Calculated properties

crystal  symmetry  case  method  remark  result
Bi2MnTiO6  P21  -  r2SCAN+U  -  largest atomic magnetic moment 4.15 μ_B; volume magnetization μ0M 0.00 T; energy advantage of parallel spin alignment over the best alternative arrangement -8 meV per magnetic atom
WSi2As2P2  R3m  temperature: 300, mass of: W, mass: 31.0  Boltzmann equation in r2SCAN+rVV10, with W's mass set to 31  -  wave-like tunneling fraction of the lattice thermal conductivity at 300 K from the Boltzmann transport equation in r2SCAN with the mass of one element altered 0.08 %; four-phonon scattering fraction for heat-carrying modes at 300 K from the Boltzmann transport equation with r2SCAN and an altered atomic mass for one element 6.1 %; phonon mean free path at 50% cumulative lattice thermal conductivity at 300 K (BTE, r2SCAN, one element's mass changed) 262.3 nm; a-axis lattice thermal conductivity κ_lat at 300 K with mass substitution on one element (r2SCAN, phonon BTE) 90.93 W/m-K; κL along b at 300 K (r2SCAN, phonon BTE, modified mass for one element) 90.93 W/m-K; r²SCAN Boltzmann transport lattice thermal conductivity κ_lat along c at 300 K with an artificial mass for one element 5.23 W/m-K
InO(NO3)  P2/c  -  r2SCAN+rVV10  -  density 4.28 g/cm3; ΔE vs. competing phases 31 meV/atom; energy of cohesion 4.05 eV per atom
Mo3Tc2Si3  I4/m  -  r2SCAN  -  magnetization M 0.00 μB/atom
CsPr2LuRe2O12  R-3  -  r2SCAN0  without LO-TO splitting  ω_max(Γ) 964 cm^-1
KHo2CuO4  P-3m1  -  r2SCAN  -  formation energy -2.84 eV per atom
NaSrHgBi  F-43m  -  r2SCAN+rVV10  -  cell volume per atom 30.0 A^3/atom
ScZr4Os5  P4/m  -  r2SCAN  -  computed electronic band gap 0.00 eV
delafossite CuCoO2  -  temperature: 300  r2SCAN+U  -  phonon thermal conductivity in the c direction at 300 K from the BTE with r2SCAN+U force constants 114.23 W/m-K
Sr4Bi2O  I4/mmm  -  r2SCAN  -  shear modulus of elasticity 29 GPa; modulus of elasticity in tension 70 GPa
TiVB4  P6/mmm  -  r2SCAN  -  shear modulus of elasticity 264 GPa; modulus of elasticity in tension 601 GPa
TaV3B6  Amm2  spin-orbit: if heavy  the Boltzmann equation for a metal (r2SCAN, scaled by Ziman's formula, with PBEsol's spin-orbit correction)  -  r2SCAN Ziman electron-phonon resistivity at 77 K, SOC-corrected where applicable 0.87 μΩ·cm